Computed values

[DFT (r2SCAN)] Fe7Co4Ga (P-1): shear modulus G = 97 GPa, E = 247 GPa
[r²SCAN+rVV10] KAuS2O8 (#15): shear modulus G = 18 GPa, E = 45 GPa
[DFT (r2SCAN)] Sc2O (I41/amd): shear modulus G = 74 GPa, E = 185 GPa
[r²SCAN+U] Zn2NiTa2O8 (C2/c): shear modulus G = 58 GPa, E = 156 GPa
[DFT (r2SCAN)] Ba2GeAs2 (#14): shear modulus G = 23 GPa, E = 57 GPa
[DFT (r2SCAN)] Ca8Mn3N8 (C2/m): shear modulus G = 46 GPa, E = 116 GPa
[DFT (PBEsol)] CuCd2InS4 (I-42m): shear modulus G = 22 GPa, E = 59 GPa
[r²SCAN+rVV10] La3Sb2S (Fddd): shear modulus G = 36 GPa, E = 92 GPa
[r²SCAN+rVV10] Sn2HgCaP4 (#82): shear modulus G = 15 GPa, E = 42 GPa
[DFT (r2SCAN)] cubic double perovskite IrYBa2O6: shear modulus G = 78 GPa, E = 199 GPa
[DFT (r2SCAN)] orthorhombic Sr2Si (Pnma): shear modulus G = 19 GPa, E = 47 GPa
[DFT (r2SCAN)] Y2ON (#166): shear modulus G = 111 GPa, E = 272 GPa
[r²SCAN+U] CrSc3O6 (#148): shear modulus G = 87.1 GPa, E = 227 GPa
[DFT (PBEsol)] ullmannite-type PdSbS (P213): shear modulus G = 38 GPa, E = 103 GPa
[DFT (r2SCAN)] Pa3Ba5O12 (#189): shear modulus G = 45 GPa, E = 115 GPa
[DFT (r2SCAN)] beta-U2Na2O7: shear modulus G = 38 GPa
[r²SCAN+U] CoSn(BO3)2 (R-3): shear modulus G = 82 GPa, E = 213 GPa
[DFT (r2SCAN)] SrAg3O4 (Pm-3n): shear modulus G = 34 GPa, E = 93 GPa
[r²SCAN+rVV10] PdSnAs (P21/c): shear modulus G = 40 GPa, E = 107 GPa
[DFT (r2SCAN)] CeB2C (#166): shear modulus G = 125 GPa, E = 296 GPa
[DFT (PBEsol)] ordered TiSb0.5P0.5 (#194): shear modulus G = 77 GPa, E = 192 GPa
[DFT (r2SCAN)] SnCdCu2Te3S (#8): shear modulus G = 22 GPa, E = 57 GPa
[r²SCAN+rVV10] Ba2TeI2 (#164): shear modulus G = 8 GPa, E = 20 GPa
[DFT (r2SCAN)] Nb3NiS6 (#182): shear modulus G = 63 GPa, E = 153 GPa